Computed values

Crystal  Case  Functional  Remark  Result
gas-phase reaction Hf(NMe2)(OH)3 → Hf(NMe2)(OH)2 + OH  -  ωB97M-V//PBE0-D3(BJ)  not checked against measurements  BDE at 298 K 539.3 kJ mol⁻¹; Gibbs free energy change of the reaction at 298 K and 1 bar 500 kJ mol⁻¹; Gibbs free energy change of the reaction at 500 K and 1 bar 473 kJ mol⁻¹; Gibbs free energy change of the reaction at 700 K and 1 bar 447 kJ mol⁻¹
gas-phase reaction Sc(MeCp)3 → Sc(MeCp)2 + MeCp  -  PBE0-D3(BJ)  not checked against measurements  BDE at 298 K 281.4 kJ mol⁻¹; ΔrS(298 K, 1 bar) 220 J/(mol K)
gas-phase reaction BH2(SiH3) → BH2 + SiH3  -  r2SCAN-D4//PBE0-D3(BJ)  not checked against measurements  BDE at 298 K 335.5 kJ mol⁻¹
gas-phase reaction SiCp(NMe2)3 → SiCp(NMe2)2 + NMe2  -  ωB97M-V//PBE0-D3(BJ)  not checked against measurements  BDE at 298 K 411.5 kJ mol⁻¹; Gibbs free energy change of the reaction at 298 K and 1 bar 348 kJ mol⁻¹; Gibbs free energy change of the reaction at 500 K and 1 bar 305 kJ mol⁻¹; Gibbs free energy change of the reaction at 700 K and 1 bar 262 kJ mol⁻¹
gas-phase reaction PtF2 → PtF + F  -  ωB97M(2)//PBE0-D3(BJ)  not checked against measurements; spin-orbit coupling is treated only roughly  BDE at 298 K 423.5 kJ mol⁻¹
gas-phase reaction AuCl(NH3) → AuCl + NH3  -  ωB97M-V//PBE0-D3(BJ)  this method missed its lab check  BDE at 298 K 182.2 kJ mol⁻¹; Gibbs free energy change of the reaction at 298 K and 1 bar 139 kJ mol⁻¹; Gibbs free energy change of the reaction at 500 K and 1 bar 110 kJ mol⁻¹; Gibbs free energy change of the reaction at 700 K and 1 bar 81 kJ mol⁻¹
the gas-phase reaction V(O)Et3 → V(O)Et2 + Et  -  CCSD(T)//PBE0-D3(BJ)  -  BDE at 298 K 204.5 kJ mol⁻¹
gas-phase reaction AlH2(OMe) → AlH2 + OMe  -  r2SCAN-D4//PBE0-D3(BJ)  not checked against measurements  BDE at 298 K 452.5 kJ mol⁻¹
gas-phase reaction InCl2(OMe) → InCl(OMe) + Cl  -  PBE0-D3(BJ)  not checked against measurements  BDE at 298 K 353.6 kJ mol⁻¹; ΔrS(298 K, 1 bar) 129 J/(mol K)
gas-phase reaction Bi(CF3)Cl2 → BiCl2 + CF3  -  ωB97M-V//PBE0-D3(BJ)  not checked against measurements  BDE at 298 K 186.2 kJ mol⁻¹; Gibbs free energy change of the reaction at 298 K and 1 bar 135 kJ mol⁻¹; Gibbs free energy change of the reaction at 500 K and 1 bar 98 kJ mol⁻¹; Gibbs free energy change of the reaction at 700 K and 1 bar 63 kJ mol⁻¹
the gas-phase reaction Ti(nPr)Cl3 → TiCl3 + nPr  -  r2SCAN-D4//PBE0-D3(BJ)  -  BDE at 298 K 213.9 kJ mol⁻¹
the gas-phase reaction GeF3Cl → GeF2Cl + F  -  CCSD(T)//PBE0-D3(BJ)  -  BDE at 298 K 520.4 kJ mol⁻¹
gas-phase reaction Te(OMe)2 → Te(OMe) + OMe  -  ωB97M-V//PBE0-D3(BJ)  not checked against measurements  BDE at 298 K 226.3 kJ mol⁻¹; Gibbs free energy change of the reaction at 298 K and 1 bar 176 kJ mol⁻¹; Gibbs free energy change of the reaction at 500 K and 1 bar 142 kJ mol⁻¹; Gibbs free energy change of the reaction at 700 K and 1 bar 107 kJ mol⁻¹
gas-phase reaction Ir(Me-amd)(chd) → Ir(chd) + Me-amd  Me-amd: N,N'-dimethylacetamidinato, chd: 1,3-cyclohexadiene  CCSD(T)//PBE0-D3(BJ)  not checked against measurements; the program warned about an electronic state  BDE at 298 K 497.0 kJ mol⁻¹
gas-phase reaction Sb(vinyl)3 → Sb(vinyl)2 + vinyl  -  ωB97M-V//PBE0-D3(BJ)  not checked against measurements  BDE at 298 K 266.1 kJ mol⁻¹; Gibbs free energy change of the reaction at 298 K and 1 bar 216 kJ mol⁻¹; Gibbs free energy change of the reaction at 500 K and 1 bar 181 kJ mol⁻¹; Gibbs free energy change of the reaction at 700 K and 1 bar 146 kJ mol⁻¹
gas-phase reaction SiF4(AsH3) → SiF4 + AsH3  -  r2SCAN-D4//PBE0-D3(BJ)  not checked against measurements; a ligand is only loosely held  BDE at 298 K 2.5 kJ mol⁻¹